Calculated properties

When Rb2InBiCl6 [#225] is calculated with r²SCAN, the formation energy per atom is -1.54 eV/atom.
When BaHgZn2 [#160] is calculated with RPA@r²SCAN, the formation energy per atom is -0.23 eV/atom.
When PdTa2O6 [P42/mnm] is calculated with GGA-PBEsol, the formation energy per atom is -2.24 eV/atom.
We ran HSE on CaPdCu [#74] (remark: doubtful: it includes the strain energy of another functional's geometry) and found that its formation energy per atom is -0.53 eV/atom.
We ran optB88-vdW on MoFeIrGe [#160] (remark: doubtful: it includes the strain energy of another functional's geometry) and found that its formation energy per atom is 0.03 eV/atom.
We ran r²SCAN on ScCu5Sb [#123] and found that its formation energy per atom is 0.07 eV/atom.
We ran HSE on Mg2Sb2O7 [#12] and found that its formation energy per atom is -1.88 eV/atom.
We ran r²SCAN on an ultrathin sheet of ZrSnSSe3 and found that its formation energy per atom is -0.97 eV/atom.
When WTa3S8 [#187] is calculated with r²SCAN+rVV10, the formation energy per atom is -1.17 eV/atom.
When Mg4CdHgBe2Se8 [#6] is calculated with PET-MAD-S 1.6 (machine-learned potential), the formation energy per atom is -1.02 eV/atom.
When Ti2Nb2NiAl7 [Imm2] is calculated with r²SCAN, the formation energy per atom is -0.44 eV/atom.
When CaZnOS [P63mc] is calculated with r²SCAN, the formation energy per atom is -2.10 eV/atom.